Calculated properties

crystal  symmetry  system  theory  remark  result
Nb3S  Pm-3n, cubic  -  r2SCAN meta-GGA  -  formation energy from the elements -0.24 eV/atom
PbSnTe2  Amm2, orthorhombic  atomically thin sheet, 2 layers  rSCAN  doubtful  valence band maximum below the vacuum level 3.89 eV
CaF2  Fm-3m  (311) surface, 6.5 Å film  HSE06 hybrid DFT  -  EA 1.52 eV
Ag5Al3  P-4m2  neutral B interstitial, 32-atom cell  HSE06 hybrid DFT  -  density of states within about 0.4 eV of the Fermi energy 0.235 states/eV per atom
CaLaGaSi  Amm2, orthorhombic  -  DFT (PBEsol)  -  density of states within about 0.4 eV of the Fermi energy 0.558 states/eV per atom
Ga5N3SeS2  Pmm2  -  r2SCAN meta-GGA  -  atomic volume 15.5 Å³ per atom
Pb5SSe3Te  Cm  neutral Pb vacancy (next to 2 S, 3 Se and 1 Te), 30-atom cell, from the pure elements  HSE06 hybrid DFT  doubtful: it includes the strain energy of another functional's geometry  energy of formation 2.56 eV
(101) Mg4AgGa5 surface  P4/mmm, tetragonal  6.0 Å film  DFT-LDA  doubtful: the cells may differ in a second way, such as a distortion that only some of them made, so their differences needn't come from the stated change  workfunction 4.20 eV
CdIn2SnO6  R3, rhombohedral  neutral point defect Cd_In (site 2 of 2), 30-atom cell  HSE06 hybrid DFT  -  calculated width of the largest electronic gap close to EF 2.133 eV; calculated highest occupied to lowest unoccupied eigenvalue gap 0.000 eV; net spin magnetization integrated over the cell 1 Bohr magnetons; maximum site-projected spin moment 0.148 Bohr magnetons
Ba5Ga5Sn  P-6m2  Si substituting for Ga (3-fold site), 1 in 20  DFT (PBEsol)  -  substitution energy 0.18 eV
Ba2RuInO6  Fm-3m, cubic  point defect Hg_In, 1 in 4  DFT-LDA  not the ground state; doubtful  net spin magnetization integrated over the cell 5 Bohr magnetons; maximum site-projected spin moment 1.724 Bohr magnetons
(100) ordered In0.5Ga0.5S0.5Se0.5 surface  Pmn21, orthorhombic  5.8 Å film  HLE16  -  calculated E_gap 1.04 eV
La2PtPdP2  P-6m2, hexagonal  neutral point defect v_P (next to 3 Pt), 24-atom cell  rev-vdW-DF2  -  density of states within about 0.4 eV of the Fermi energy 0.432 states/eV per atom
RuMn3S6  R-3, rhombohedral  neutral point defect v_Mn (site 1 of 2), 30-atom cell  DFT (PBEsol)  not the ground state  average outward movement of the atoms coordinating the defect site -0.075 angstrom; greatest distance moved by any host atom 0.136 angstrom
ordered Sr0.5Ca0.5CuAs  P-3m1, trigonal  point defect Si_As, 1 in 8  HSE06 hybrid DFT  doubtful: it includes the strain energy of another functional's geometry  substitution energy 1.84 eV
Mg6TiO8  Fm-3m, cubic  point defect Ga_Mg, 4.17% Ga  SCAN+rVV10  -  calculated width of the largest electronic gap close to EF 3.923 eV; calculated highest occupied to lowest unoccupied eigenvalue gap 0.000 eV